Simulation summary

When the initial uptake of bis(cyclopentadienyl)cobalt after the inhibitor butanethiol (100 Pa; a full layer wherever it stays) on bare Cu(111) versus amorphous SiO2 with 4.1 OH per nm² (precursor at 10 Pa) is calculated with transition-state theory on r²SCAN+rVV10 (no better than guessing on published processes) (remark: this method missed its lab check on sticking probabilities; first steps on ideal surfaces, not a film's selectivity; one patch of a glass that a learned potential made; the slab has a lower form; this approach missed its lab check on selectivity; uptake on Cu(111) is rough), the decadic logarithm of the uptake rate ratio r(Cu(111))/r(SiO2) at 150 °C is -35.4 and the decadic logarithm of the uptake rate ratio r(Cu(111))/r(SiO2) at 250 °C is -28.8.